At the PBEsol level, rhombohedral V2CO (R-3m) ((0001) biaxial strain, ε = -1.5%) shows a D(E) averaged from about 0.2 eV below to about 0.2 eV above EF of 0.531 states/eV per atom, an average Fermi velocity of 4.062 10⁵ m/s, an energy relative to the unstrained structure of 6.733 meV per atom and an average in-plane stress (σxx + σyy)/2 (tensile > 0) of -7.992 GPa. At the PBE level, tetragonal Pb4C3Ge (P-4m2) (remark: doubtful) shows a D(E) averaged from about 0.2 eV below to about 0.2 eV above EF of 0.175 states/eV per atom. According to PBEsol, orthorhombic Nb3MoN4 (Pmm2) (uniaxial strain ∥ [010]: +4.5%) has a D(E) averaged from about 0.2 eV below to about 0.2 eV above EF of 0.307 states/eV per atom, an energy relative to the unstrained structure of 43.57 meV per atom and a uniaxial stress (tension positive) of 29.22 GPa. At the PBEsol level, hexagonal MoN (P63/mmc) (uniaxial strain ∥ [11-20]: +1.6%) shows a D(E) averaged from about 0.2 eV below to about 0.2 eV above EF of 0.387 states/eV per atom, an energy relative to the unstrained structure of 3.977 meV per atom and a uniaxial stress (tension positive) of 8.235 GPa. At the PBE level, monoclinic Bi2CuSn (C2/m) (at 0.5 gigapascals) shows a D(E) averaged from about 0.2 eV below to about 0.2 eV above EF of 0.554 states/eV per atom and an average Fermi velocity of 8.919 10⁵ m/s. According to r²SCAN+D3(BJ), orthorhombic Cu3PBi (Pmm2) has a D(E) averaged from about 0.2 eV below to about 0.2 eV above EF of 0.357 states/eV per atom. At the PBE level, IrO2 (P42/mnm) (+1% biaxial strain in the (110) plane) shows a D(E) averaged from about 0.2 eV below to about 0.2 eV above EF of 0.512 states/eV per atom, an energy relative to the unstrained structure of 4.383 meV per atom and an average in-plane stress (σxx + σyy)/2 (tensile > 0) of 6.339 GPa. At the PBE level, NiCuAl2 (P4/mmm) (+3% uniaxial strain along [001]) shows a D(E) averaged from about 0.2 eV below to about 0.2 eV above EF of 0.236 states/eV per atom and an average Fermi velocity of 9.102 10⁵ m/s.